Computed values

When TlLa2VW2O12 (space group P-1, No. 2) (temperature: 300) is calculated with Boltzmann equation in PET-MAD, on a structure that the potential relaxed and DFT didn't, the mean lattice thermal conductivity at 300 K by the Boltzmann equation in a learned potential is 0.77 W/(m K), the lattice thermal conductivity in its best direction at 300 K by the Boltzmann equation in a learned potential is 1.02 W/(m K), the lattice thermal conductivity in its worst direction at 300 K by the Boltzmann equation in a learned potential is 0.54 W/(m K), the ratio of the best direction's lattice thermal conductivity to the worst's at 300 K by the Boltzmann equation in a learned potential is 1.88, the mean lattice thermal conductivity with one isotope of each element at 300 K by the Boltzmann equation in a learned potential is 0.77 W/(m K) and the mean width of the phonons, as a share of their frequency, at 300 K by the Boltzmann equation in a learned potential is 5.01 %.

When ZrSnSe3 (space group R-3) (temperature: 300) is calculated with Boltzmann equation in PET-MAD, on a structure that the potential relaxed and DFT didn't, the mean lattice thermal conductivity at 300 K by the Boltzmann equation in a learned potential is 0.99 W/(m K), the lattice thermal conductivity in its best direction at 300 K by the Boltzmann equation in a learned potential is 1.01 W/(m K), the lattice thermal conductivity in its worst direction at 300 K by the Boltzmann equation in a learned potential is 0.93 W/(m K), the ratio of the best direction's lattice thermal conductivity to the worst's at 300 K by the Boltzmann equation in a learned potential is 1.09, the mean lattice thermal conductivity with one isotope of each element at 300 K by the Boltzmann equation in a learned potential is 0.99 W/(m K) and the mean width of the phonons, as a share of their frequency, at 300 K by the Boltzmann equation in a learned potential is 4.90 %.

We ran Boltzmann equation in PET-MAD, on a structure that the potential relaxed and DFT didn't on TlCu2VTe4 (space group Cc, No. 9) (temperature: 300) and found that its mean lattice thermal conductivity at 300 K by the Boltzmann equation in a learned potential is 0.21 W/(m K), its lattice thermal conductivity in its best direction at 300 K by the Boltzmann equation in a learned potential is 0.34 W/(m K), its lattice thermal conductivity in its worst direction at 300 K by the Boltzmann equation in a learned potential is 0.11 W/(m K), its ratio of the best direction's lattice thermal conductivity to the worst's at 300 K by the Boltzmann equation in a learned potential is 3.15, its mean lattice thermal conductivity with one isotope of each element at 300 K by the Boltzmann equation in a learned potential is 0.21 W/(m K) and its mean width of the phonons, as a share of their frequency, at 300 K by the Boltzmann equation in a learned potential is 7.69 %.

We ran Boltzmann equation in PET-OMat, on a structure that the potential relaxed and DFT didn't on Ho3TaO7 (space group P21/c, No. 14) (temperature: 300) and found that its mean lattice thermal conductivity at 300 K by the Boltzmann equation in a learned potential is 1.90 W/(m K), its lattice thermal conductivity in its best direction at 300 K by the Boltzmann equation in a learned potential is 2.58 W/(m K), its lattice thermal conductivity in its worst direction at 300 K by the Boltzmann equation in a learned potential is 1.41 W/(m K), its ratio of the best direction's lattice thermal conductivity to the worst's at 300 K by the Boltzmann equation in a learned potential is 1.83, its mean lattice thermal conductivity with one isotope of each element at 300 K by the Boltzmann equation in a learned potential is 1.90 W/(m K) and its mean width of the phonons, as a share of their frequency, at 300 K by the Boltzmann equation in a learned potential is 2.87 %.

When InGa6N7 (space group R3m) (temperature: 300) is calculated with Boltzmann equation in PET-MAD, on a structure that the potential relaxed and DFT didn't, the mean lattice thermal conductivity at 300 K by the Boltzmann equation in a learned potential is 88.07 W/(m K), the lattice thermal conductivity in its best direction at 300 K by the Boltzmann equation in a learned potential is 105.25 W/(m K), the lattice thermal conductivity in its worst direction at 300 K by the Boltzmann equation in a learned potential is 53.70 W/(m K), the ratio of the best direction's lattice thermal conductivity to the worst's at 300 K by the Boltzmann equation in a learned potential is 1.96, the mean lattice thermal conductivity with one isotope of each element at 300 K by the Boltzmann equation in a learned potential is 104.32 W/(m K) and the mean width of the phonons, as a share of their frequency, at 300 K by the Boltzmann equation in a learned potential is 0.22 %.

We ran Boltzmann equation in PET-MAD, on a structure that the potential relaxed and DFT didn't on PbHfGe2Te6 (space group R3, No. 146) (temperature: 300) and found that its mean lattice thermal conductivity at 300 K by the Boltzmann equation in a learned potential is 2.20 W/(m K), its lattice thermal conductivity in its best direction at 300 K by the Boltzmann equation in a learned potential is 3.00 W/(m K), its lattice thermal conductivity in its worst direction at 300 K by the Boltzmann equation in a learned potential is 0.61 W/(m K), its ratio of the best direction's lattice thermal conductivity to the worst's at 300 K by the Boltzmann equation in a learned potential is 4.95, its mean lattice thermal conductivity with one isotope of each element at 300 K by the Boltzmann equation in a learned potential is 2.21 W/(m K) and its mean width of the phonons, as a share of their frequency, at 300 K by the Boltzmann equation in a learned potential is 1.40 %.

When K10Zn4Ge4S17 (space group F222, No. 22) (temperature: 300) is calculated with Boltzmann equation in PET-MAD, on a structure that the potential relaxed and DFT didn't, the mean lattice thermal conductivity at 300 K by the Boltzmann equation in a learned potential is 0.35 W/(m K), the lattice thermal conductivity in its best direction at 300 K by the Boltzmann equation in a learned potential is 0.36 W/(m K), the lattice thermal conductivity in its worst direction at 300 K by the Boltzmann equation in a learned potential is 0.33 W/(m K), the ratio of the best direction's lattice thermal conductivity to the worst's at 300 K by the Boltzmann equation in a learned potential is 1.06, the mean lattice thermal conductivity with one isotope of each element at 300 K by the Boltzmann equation in a learned potential is 0.35 W/(m K) and the mean width of the phonons, as a share of their frequency, at 300 K by the Boltzmann equation in a learned potential is 7.39 %.

When Ag4ZnP12 (space group P21, No. 4) (temperature: 300) is calculated with Boltzmann equation in PET-MAD, on a structure that the potential relaxed and DFT didn't, the mean lattice thermal conductivity at 300 K by the Boltzmann equation in a learned potential is 0.52 W/(m K), the lattice thermal conductivity in its best direction at 300 K by the Boltzmann equation in a learned potential is 0.67 W/(m K), the lattice thermal conductivity in its worst direction at 300 K by the Boltzmann equation in a learned potential is 0.29 W/(m K), the ratio of the best direction's lattice thermal conductivity to the worst's at 300 K by the Boltzmann equation in a learned potential is 2.32, the mean lattice thermal conductivity with one isotope of each element at 300 K by the Boltzmann equation in a learned potential is 0.52 W/(m K) and the mean width of the phonons, as a share of their frequency, at 300 K by the Boltzmann equation in a learned potential is 3.50 %.

When Be5SeS4 (space group I-4, No. 82) (temperature: 300) is calculated with Boltzmann equation in PET-MAD, on a structure that the potential relaxed and DFT didn't, the mean lattice thermal conductivity at 300 K by the Boltzmann equation in a learned potential is 59.45 W/(m K), the lattice thermal conductivity in its best direction at 300 K by the Boltzmann equation in a learned potential is 60.65 W/(m K), the lattice thermal conductivity in its worst direction at 300 K by the Boltzmann equation in a learned potential is 57.06 W/(m K), the ratio of the best direction's lattice thermal conductivity to the worst's at 300 K by the Boltzmann equation in a learned potential is 1.06, the mean lattice thermal conductivity with one isotope of each element at 300 K by the Boltzmann equation in a learned potential is 69.21 W/(m K) and the mean width of the phonons, as a share of their frequency, at 300 K by the Boltzmann equation in a learned potential is 0.30 %.

When Hf2NiCuAlSn (space group Pmm2, No. 25) (temperature: 300) is calculated with Boltzmann equation in PET-MAD, on a structure that the potential relaxed and DFT didn't, the mean lattice thermal conductivity at 300 K by the Boltzmann equation in a learned potential is 9.42 W/(m K), the lattice thermal conductivity in its best direction at 300 K by the Boltzmann equation in a learned potential is 9.94 W/(m K), the lattice thermal conductivity in its worst direction at 300 K by the Boltzmann equation in a learned potential is 8.58 W/(m K), the ratio of the best direction's lattice thermal conductivity to the worst's at 300 K by the Boltzmann equation in a learned potential is 1.16, the mean lattice thermal conductivity with one isotope of each element at 300 K by the Boltzmann equation in a learned potential is 9.52 W/(m K) and the mean width of the phonons, as a share of their frequency, at 300 K by the Boltzmann equation in a learned potential is 0.91 %.

We ran Boltzmann equation in PET-MAD, on a structure that the potential relaxed and DFT didn't on TiGe2O6 (space group P-31m) (temperature: 300, grain: 20) and found that its mean lattice thermal conductivity at 300 K by the Boltzmann equation in a learned potential is 11.76 W/(m K), its lattice thermal conductivity in its best direction at 300 K by the Boltzmann equation in a learned potential is 11.93 W/(m K), its lattice thermal conductivity in its worst direction at 300 K by the Boltzmann equation in a learned potential is 11.44 W/(m K), its ratio of the best direction's lattice thermal conductivity to the worst's at 300 K by the Boltzmann equation in a learned potential is 1.04, its mean lattice thermal conductivity with one isotope of each element at 300 K by the Boltzmann equation in a learned potential is 11.99 W/(m K) and its mean width of the phonons, as a share of their frequency, at 300 K by the Boltzmann equation in a learned potential is 1.69 %.

When Ru2ZrGe (space group Fm-3m, No. 225) (temperature: 300) is calculated with Boltzmann equation in PET-OMAD, on a structure that the potential relaxed and DFT didn't, the mean lattice thermal conductivity at 300 K by the Boltzmann equation in a learned potential is 21.38 W/(m K), the lattice thermal conductivity in its best direction at 300 K by the Boltzmann equation in a learned potential is 21.38 W/(m K), the lattice thermal conductivity in its worst direction at 300 K by the Boltzmann equation in a learned potential is 21.38 W/(m K), the ratio of the best direction's lattice thermal conductivity to the worst's at 300 K by the Boltzmann equation in a learned potential is 1.00, the mean lattice thermal conductivity with one isotope of each element at 300 K by the Boltzmann equation in a learned potential is 27.02 W/(m K) and the mean width of the phonons, as a share of their frequency, at 300 K by the Boltzmann equation in a learned potential is 0.34 %.

When MgHf5TiTaCo7Sb8 (space group R3m, No. 160) (temperature: 300) is calculated with Boltzmann equation in PET-MAD, on a structure that the potential relaxed and DFT didn't, the mean lattice thermal conductivity at 300 K by the Boltzmann equation in a learned potential is 5.23 W/(m K), the lattice thermal conductivity in its best direction at 300 K by the Boltzmann equation in a learned potential is 6.90 W/(m K), the lattice thermal conductivity in its worst direction at 300 K by the Boltzmann equation in a learned potential is 1.91 W/(m K), the ratio of the best direction's lattice thermal conductivity to the worst's at 300 K by the Boltzmann equation in a learned potential is 3.61, the mean lattice thermal conductivity with one isotope of each element at 300 K by the Boltzmann equation in a learned potential is 5.27 W/(m K) and the mean width of the phonons, as a share of their frequency, at 300 K by the Boltzmann equation in a learned potential is 0.80 %.

We ran Boltzmann equation in PET-MAD, on a structure that the potential relaxed and DFT didn't on Mg2HgZnS4 (space group P2221, No. 17) (temperature: 300) and found that its mean lattice thermal conductivity at 300 K by the Boltzmann equation in a learned potential is 2.40 W/(m K), its lattice thermal conductivity in its best direction at 300 K by the Boltzmann equation in a learned potential is 3.01 W/(m K), its lattice thermal conductivity in its worst direction at 300 K by the Boltzmann equation in a learned potential is 1.75 W/(m K), its ratio of the best direction's lattice thermal conductivity to the worst's at 300 K by the Boltzmann equation in a learned potential is 1.72, its mean lattice thermal conductivity with one isotope of each element at 300 K by the Boltzmann equation in a learned potential is 2.48 W/(m K) and its mean width of the phonons, as a share of their frequency, at 300 K by the Boltzmann equation in a learned potential is 2.00 %.

When BaPbHf2B4O12 (space group P-1, No. 2) (temperature: 300) is calculated with Boltzmann equation in PET-MAD, on a structure that the potential relaxed and DFT didn't, the mean lattice thermal conductivity at 300 K by the Boltzmann equation in a learned potential is 1.30 W/(m K), the lattice thermal conductivity in its best direction at 300 K by the Boltzmann equation in a learned potential is 1.61 W/(m K), the lattice thermal conductivity in its worst direction at 300 K by the Boltzmann equation in a learned potential is 0.84 W/(m K), the ratio of the best direction's lattice thermal conductivity to the worst's at 300 K by the Boltzmann equation in a learned potential is 1.91, the mean lattice thermal conductivity with one isotope of each element at 300 K by the Boltzmann equation in a learned potential is 1.31 W/(m K) and the mean width of the phonons, as a share of their frequency, at 300 K by the Boltzmann equation in a learned potential is 5.42 %.

When copper pyrovanadate (space group Fdd2, No. 43) (temperature: 300) is calculated with Boltzmann equation in PET-OMat, on a structure that the potential relaxed and DFT didn't, the mean lattice thermal conductivity at 300 K by the Boltzmann equation in a learned potential is 1.89 W/(m K), the lattice thermal conductivity in its best direction at 300 K by the Boltzmann equation in a learned potential is 2.49 W/(m K), the lattice thermal conductivity in its worst direction at 300 K by the Boltzmann equation in a learned potential is 1.52 W/(m K), the ratio of the best direction's lattice thermal conductivity to the worst's at 300 K by the Boltzmann equation in a learned potential is 1.64, the mean lattice thermal conductivity with one isotope of each element at 300 K by the Boltzmann equation in a learned potential is 1.90 W/(m K) and the mean width of the phonons, as a share of their frequency, at 300 K by the Boltzmann equation in a learned potential is 4.19 %.

When CsZn2GaSiAs2S2 (space group P3m1) (temperature: 300) is calculated with Boltzmann equation in PET-MAD, on a structure that the potential relaxed and DFT didn't, the mean lattice thermal conductivity at 300 K by the Boltzmann equation in a learned potential is 5.54 W/(m K), the lattice thermal conductivity in its best direction at 300 K by the Boltzmann equation in a learned potential is 7.03 W/(m K), the lattice thermal conductivity in its worst direction at 300 K by the Boltzmann equation in a learned potential is 2.57 W/(m K), the ratio of the best direction's lattice thermal conductivity to the worst's at 300 K by the Boltzmann equation in a learned potential is 2.73, the mean lattice thermal conductivity with one isotope of each element at 300 K by the Boltzmann equation in a learned potential is 5.67 W/(m K) and the mean width of the phonons, as a share of their frequency, at 300 K by the Boltzmann equation in a learned potential is 1.32 %.

When hafnium oxide (space group Pbcn, No. 60) (temperature: 300) is calculated with Boltzmann equation in PET-OMat, on a structure that the potential relaxed and DFT didn't, the mean lattice thermal conductivity at 300 K by the Boltzmann equation in a learned potential is 12.03 W/(m K), the lattice thermal conductivity in its best direction at 300 K by the Boltzmann equation in a learned potential is 14.35 W/(m K), the lattice thermal conductivity in its worst direction at 300 K by the Boltzmann equation in a learned potential is 8.57 W/(m K), the ratio of the best direction's lattice thermal conductivity to the worst's at 300 K by the Boltzmann equation in a learned potential is 1.67, the mean lattice thermal conductivity with one isotope of each element at 300 K by the Boltzmann equation in a learned potential is 12.08 W/(m K) and the mean width of the phonons, as a share of their frequency, at 300 K by the Boltzmann equation in a learned potential is 1.54 %. When HfO2 (phase not stated) is measured, the thermal conductivity is 1.73 W/(m K) (ceramic).

We ran Boltzmann equation in PET-MAD, on a structure that the potential relaxed and DFT didn't on NiPdS2 (space group Pmmm) (temperature: 300) and found that its mean lattice thermal conductivity at 300 K by the Boltzmann equation in a learned potential is 38.39 W/(m K), its lattice thermal conductivity in its best direction at 300 K by the Boltzmann equation in a learned potential is 44.44 W/(m K), its lattice thermal conductivity in its worst direction at 300 K by the Boltzmann equation in a learned potential is 28.53 W/(m K), its ratio of the best direction's lattice thermal conductivity to the worst's at 300 K by the Boltzmann equation in a learned potential is 1.56, its mean lattice thermal conductivity with one isotope of each element at 300 K by the Boltzmann equation in a learned potential is 41.30 W/(m K) and its mean width of the phonons, as a share of their frequency, at 300 K by the Boltzmann equation in a learned potential is 0.93 %.

We ran Boltzmann equation in PET-MAD, on a structure that the potential relaxed and DFT didn't on magnesium molybdate (space group Pnc2, No. 30) (temperature: 300) and found that its mean lattice thermal conductivity at 300 K by the Boltzmann equation in a learned potential is 0.85 W/(m K), its lattice thermal conductivity in its best direction at 300 K by the Boltzmann equation in a learned potential is 0.89 W/(m K), its lattice thermal conductivity in its worst direction at 300 K by the Boltzmann equation in a learned potential is 0.81 W/(m K), its ratio of the best direction's lattice thermal conductivity to the worst's at 300 K by the Boltzmann equation in a learned potential is 1.09, its mean lattice thermal conductivity with one isotope of each element at 300 K by the Boltzmann equation in a learned potential is 0.85 W/(m K) and its mean width of the phonons, as a share of their frequency, at 300 K by the Boltzmann equation in a learned potential is 7.26 %.

When copper aluminum oxide (space group P63/mmc, No. 194) (temperature: 300) is calculated with Boltzmann equation in PET-MAD, on a structure that the potential relaxed and DFT didn't, the mean lattice thermal conductivity at 300 K by the Boltzmann equation in a learned potential is 57.07 W/(m K), the lattice thermal conductivity in its best direction at 300 K by the Boltzmann equation in a learned potential is 66.19 W/(m K), the lattice thermal conductivity in its worst direction at 300 K by the Boltzmann equation in a learned potential is 52.51 W/(m K), the ratio of the best direction's lattice thermal conductivity to the worst's at 300 K by the Boltzmann equation in a learned potential is 1.26, the mean lattice thermal conductivity with one isotope of each element at 300 K by the Boltzmann equation in a learned potential is 58.39 W/(m K) and the mean width of the phonons, as a share of their frequency, at 300 K by the Boltzmann equation in a learned potential is 0.90 %. When CuAlO2 (delafossite, R-3m) is measured, the thermal conductivity is 3.5 W/(m K) (298 K, bulk material).

We ran Boltzmann equation in PET-MAD, on a structure that the potential relaxed and DFT didn't on PbBi2Te4 (space group R-3m, No. 166) (temperature: 300) and found that its mean lattice thermal conductivity at 300 K by the Boltzmann equation in a learned potential is 1.07 W/(m K), its lattice thermal conductivity in its best direction at 300 K by the Boltzmann equation in a learned potential is 1.37 W/(m K), its lattice thermal conductivity in its worst direction at 300 K by the Boltzmann equation in a learned potential is 0.46 W/(m K), its ratio of the best direction's lattice thermal conductivity to the worst's at 300 K by the Boltzmann equation in a learned potential is 3.00, its mean lattice thermal conductivity with one isotope of each element at 300 K by the Boltzmann equation in a learned potential is 1.07 W/(m K) and its mean width of the phonons, as a share of their frequency, at 300 K by the Boltzmann equation in a learned potential is 3.30 %.

When ZnGe5As2 (space group R3m, No. 160) (temperature: 300) is calculated with Boltzmann equation in PET-MAD, on a structure that the potential relaxed and DFT didn't, the mean lattice thermal conductivity at 300 K by the Boltzmann equation in a learned potential is 17.53 W/(m K), the lattice thermal conductivity in its best direction at 300 K by the Boltzmann equation in a learned potential is 20.96 W/(m K), the lattice thermal conductivity in its worst direction at 300 K by the Boltzmann equation in a learned potential is 10.66 W/(m K), the ratio of the best direction's lattice thermal conductivity to the worst's at 300 K by the Boltzmann equation in a learned potential is 1.97, the mean lattice thermal conductivity with one isotope of each element at 300 K by the Boltzmann equation in a learned potential is 18.40 W/(m K) and the mean width of the phonons, as a share of their frequency, at 300 K by the Boltzmann equation in a learned potential is 0.78 %.

We ran Boltzmann equation in PET-MAD, on a structure that the potential relaxed and DFT didn't on CdGa2SiP4 (space group I-4, No. 82) (temperature: 300) and found that its mean lattice thermal conductivity at 300 K by the Boltzmann equation in a learned potential is 17.79 W/(m K), its lattice thermal conductivity in its best direction at 300 K by the Boltzmann equation in a learned potential is 18.81 W/(m K), its lattice thermal conductivity in its worst direction at 300 K by the Boltzmann equation in a learned potential is 15.74 W/(m K), its ratio of the best direction's lattice thermal conductivity to the worst's at 300 K by the Boltzmann equation in a learned potential is 1.19, its mean lattice thermal conductivity with one isotope of each element at 300 K by the Boltzmann equation in a learned potential is 18.38 W/(m K) and its mean width of the phonons, as a share of their frequency, at 300 K by the Boltzmann equation in a learned potential is 0.81 %.

When Ru2NbGa (space group Fm-3m, No. 225) (temperature: 300) is calculated with Boltzmann equation in PET-MAD, on a structure that the potential relaxed and DFT didn't, the mean lattice thermal conductivity at 300 K by the Boltzmann equation in a learned potential is 26.92 W/(m K), the lattice thermal conductivity in its best direction at 300 K by the Boltzmann equation in a learned potential is 26.92 W/(m K), the lattice thermal conductivity in its worst direction at 300 K by the Boltzmann equation in a learned potential is 26.92 W/(m K), the ratio of the best direction's lattice thermal conductivity to the worst's at 300 K by the Boltzmann equation in a learned potential is 1.00, the mean lattice thermal conductivity with one isotope of each element at 300 K by the Boltzmann equation in a learned potential is 32.50 W/(m K) and the mean width of the phonons, as a share of their frequency, at 300 K by the Boltzmann equation in a learned potential is 0.26 %.

We ran Boltzmann equation in PET-MAD, on a structure that the potential relaxed and DFT didn't on NaTaO2 (space group P63/mmc) (temperature: 300) and found that its mean lattice thermal conductivity at 300 K by the Boltzmann equation in a learned potential is 45.28 W/(m K), its lattice thermal conductivity in its best direction at 300 K by the Boltzmann equation in a learned potential is 63.65 W/(m K), its lattice thermal conductivity in its worst direction at 300 K by the Boltzmann equation in a learned potential is 8.55 W/(m K), its ratio of the best direction's lattice thermal conductivity to the worst's at 300 K by the Boltzmann equation in a learned potential is 7.44, its mean lattice thermal conductivity with one isotope of each element at 300 K by the Boltzmann equation in a learned potential is 45.30 W/(m K) and its mean width of the phonons, as a share of their frequency, at 300 K by the Boltzmann equation in a learned potential is 0.80 %.

When K2NaNi3O6 (space group P-1, No. 2) (temperature: 300) is calculated with Boltzmann equation in PET-OMat, on a structure that the potential relaxed and DFT didn't, the mean lattice thermal conductivity at 300 K by the Boltzmann equation in a learned potential is 2.38 W/(m K), the mean lattice thermal conductivity with one isotope of each element at 300 K by the Boltzmann equation in a learned potential is 2.40 W/(m K), the mean width of the phonons, as a share of their frequency, at 300 K by the Boltzmann equation in a learned potential is 2.80 %, the share of the lattice thermal conductivity that is tunnelling between modes at 300 K by the Boltzmann equation in a learned potential is 26.00 %, the share of the heat-carrying phonons' scattering that is by four-phonon collisions at 300 K by the Boltzmann equation in a learned potential is 12.0 % and the free path beyond which half of the heat is carried at 300 K by the Boltzmann equation in a learned potential is 5.9 nm.

We ran Boltzmann equation in PET-OMat, on a structure that the potential relaxed and DFT didn't on Mg3Ni2Mn3O8 (space group R-3m, No. 166) (temperature: 300) (remark: without scattering by spins) and found that its mean lattice thermal conductivity at 300 K by the Boltzmann equation in a learned potential is 9.94 W/(m K), its lattice thermal conductivity in its best direction at 300 K by the Boltzmann equation in a learned potential is 10.03 W/(m K), its lattice thermal conductivity in its worst direction at 300 K by the Boltzmann equation in a learned potential is 9.74 W/(m K), its ratio of the best direction's lattice thermal conductivity to the worst's at 300 K by the Boltzmann equation in a learned potential is 1.03, its mean lattice thermal conductivity with one isotope of each element at 300 K by the Boltzmann equation in a learned potential is 10.03 W/(m K) and its lattice thermal conductivity along a at 300 K by the Boltzmann equation in a learned potential is 10.03 W/(m K).

We ran Boltzmann equation in PET-MAD, on a structure that the potential relaxed and DFT didn't on LiSrN (space group Pnma) (temperature: 300) and found that its mean lattice thermal conductivity at 300 K by the Boltzmann equation in a learned potential is 4.43 W/(m K), its lattice thermal conductivity in its best direction at 300 K by the Boltzmann equation in a learned potential is 4.81 W/(m K), its lattice thermal conductivity in its worst direction at 300 K by the Boltzmann equation in a learned potential is 3.83 W/(m K), its ratio of the best direction's lattice thermal conductivity to the worst's at 300 K by the Boltzmann equation in a learned potential is 1.26, its mean lattice thermal conductivity with one isotope of each element at 300 K by the Boltzmann equation in a learned potential is 4.47 W/(m K) and its mean width of the phonons, as a share of their frequency, at 300 K by the Boltzmann equation in a learned potential is 2.00 %.

We ran Boltzmann equation in PET-MAD, on a structure that the potential relaxed and DFT didn't on La2AsP (space group R-3m, No. 166) (temperature: 300) and found that its mean lattice thermal conductivity at 300 K by the Boltzmann equation in a learned potential is 9.46 W/(m K), its lattice thermal conductivity in its best direction at 300 K by the Boltzmann equation in a learned potential is 10.67 W/(m K), its lattice thermal conductivity in its worst direction at 300 K by the Boltzmann equation in a learned potential is 8.85 W/(m K), its ratio of the best direction's lattice thermal conductivity to the worst's at 300 K by the Boltzmann equation in a learned potential is 1.21, its mean lattice thermal conductivity with one isotope of each element at 300 K by the Boltzmann equation in a learned potential is 9.46 W/(m K) and its mean width of the phonons, as a share of their frequency, at 300 K by the Boltzmann equation in a learned potential is 0.99 %.

When GdCuO2 (space group R-3m, No. 166) (temperature: 300) is calculated with Boltzmann equation in PET-OMat, on a structure that the potential relaxed and DFT didn't, the mean lattice thermal conductivity at 300 K by the Boltzmann equation in a learned potential is 13.86 W/(m K), the lattice thermal conductivity in its best direction at 300 K by the Boltzmann equation in a learned potential is 16.86 W/(m K), the lattice thermal conductivity in its worst direction at 300 K by the Boltzmann equation in a learned potential is 12.37 W/(m K), the ratio of the best direction's lattice thermal conductivity to the worst's at 300 K by the Boltzmann equation in a learned potential is 1.36, the mean lattice thermal conductivity with one isotope of each element at 300 K by the Boltzmann equation in a learned potential is 14.03 W/(m K) and the mean width of the phonons, as a share of their frequency, at 300 K by the Boltzmann equation in a learned potential is 3.05 %.

When Sr2Mg10Si3As4 (space group P-3m1, No. 164) (temperature: 300) is calculated with Boltzmann equation in PET-MAD, on a structure that the potential relaxed and DFT didn't, the mean lattice thermal conductivity at 300 K by the Boltzmann equation in a learned potential is 4.55 W/(m K), the lattice thermal conductivity in its best direction at 300 K by the Boltzmann equation in a learned potential is 5.33 W/(m K), the lattice thermal conductivity in its worst direction at 300 K by the Boltzmann equation in a learned potential is 2.99 W/(m K), the ratio of the best direction's lattice thermal conductivity to the worst's at 300 K by the Boltzmann equation in a learned potential is 1.78, the mean lattice thermal conductivity with one isotope of each element at 300 K by the Boltzmann equation in a learned potential is 4.69 W/(m K) and the mean width of the phonons, as a share of their frequency, at 300 K by the Boltzmann equation in a learned potential is 1.28 %.